Simulation summary

gas-phase dissociation GeH2(iPr)⁺ → GeH2⁺ (as loosely held pieces) + iPr | ωB97M-V//ωB97X-D3(BJ) (remark: not checked against measurements) | dissociation energy at 0 K: 3.51 eV
the gas-phase dissociation WOCl4(SMe2)⁻ → WOCl3(SMe2) + Cl⁻ | ωB97M-V//ωB97X-D3(BJ) (remark: not checked against measurements; far from the other functionals) | dissociation energy at 0 K: 2.22 eV
gas-phase dissociation TeH(iPr)⁺ → Te(iPr)⁺ + H | ωB97M-V//ωB97X-D3(BJ) (remark: not checked against measurements) | dissociation energy at 0 K: 2.71 eV
gas-phase dissociation BMe3(NH3)⁺ → BMe2(NH3) + CH3⁺ | ωB97M-V//ωB97X-D3(BJ) (remark: not checked against measurements) | dissociation energy at 0 K: 5.51 eV
dissociation of SFBr⁻ into SF⁻ and Br in the gas phase | ωB97M-V//ωB97X-D3(BJ) (remark: not checked against measurements) | dissociation energy at 0 K: 1.87 eV
loss of OAc from gas-phase Rh(NH2)(OAc)2⁺ to form Rh(NH2)(OAc)⁺ | ωB97M-V//ωB97X-D3(BJ) (remark: not checked against measurements) | dissociation energy at 0 K: 3.24 eV
the gas-phase dissociation AlH2Br⁺ → AlH2⁺ + Br | ωB97M-V//ωB97X-D3(BJ) (remark: not checked against measurements) | dissociation energy at 0 K: 1.02 eV
gas-phase dissociation IrCp(CNMe)⁺ → Ir(CNMe)⁺ + Cp, CNMe: methyl isocyanide | ωB97M-V//ωB97X-D3(BJ) (remark: not checked against measurements) | dissociation energy at 0 K: 4.35 eV